Calculated properties

compound & symmetry & system & theory & remark & result \\
\hline
NbO8RuW2 & Cmmm, No. 65 & at 6 GPa & PBE & doubtful & near-Fermi-level density of states (DOS, window half-width ≈ 0.4 eV) 0.327 states/eV per atom \\
Ca3CdCe3Pb & R-3m, No. 166 & - & MACE-MPA-0 (machine-learned potential) & - & lowest zone-center optical phonon frequency (negative if imaginary) -44.23 1/cm \\